Calculated properties

formula  space group  method  result
Mn3Ni12Sn  P4/mmm  r2SCAN  plasma frequency 4.37 eV; rms Fermi velocity 3.93 ×10⁵ m/s; resistivity times mean free path 12.3 ×10⁻¹⁶ Ω m²; lowest plasma frequency 4.04 eV; highest plasma frequency 4.53 eV; resistivity times mean free path along best axis 10.9 ×10⁻¹⁶ Ω m²
KV2SbO8  C2/m  r2SCAN  hole mass (along b) 1.8 m_e; hole mass (at 19° from [10−1]) 2.4 m_e
Ti3FePd2Al3  P-62m  r2SCAN  mean Bader basin volume (Ti) 11.0 Å³; mean Bader basin volume (Fe) 18.7 Å³; mean Bader basin volume (Pd) 23.9 Å³; mean Bader basin volume (Al) 11.8 Å³
Rb2PuCl6  Cmc2_1  r2SCAN+U  band centre from the valence band top (filled shells, Cl 3p) -1.48 eV
BaSr2CaCl8  Pmmm  r2SCAN+rVV10  mean Bader charge (Ba) 1.61 e; mean Bader charge (Sr) 1.65 e; mean Bader charge (Ca) 1.65 e; mean Bader charge (Cl) -0.82 e
Pt4CuSn  C2/m  r2SCAN  states at Fermi level with spin-orbit coupling 0.44 per eV per atom
La3Pt2Zn2Si4  Immm  r2SCAN  formation energy -0.96 eV/atom
In2SnSiP4  Fmm2  r2SCAN  absorption of a small sphere in water (400 to 700 nm) 8.4 μm²/μm³; absorption of a small sphere in water (700 to 1350 nm) 2.5 μm²/μm³